- alpha-Al₂O₃, gallium substitutional on aluminum next to a zinc substitutional on aluminum, 0 charge state, S = 1/2, symmetry close to C1: hybrid DFT (HSE06) (remark: HSE06, which gave the structure, may spread the hole too far) net spin on all the Al atoms -0.02 electrons, net spin on all the Ga atoms 0.00 electrons, net spin on all the O atoms 0.96 electrons, net spin on all the Zn atoms 0.06 electrons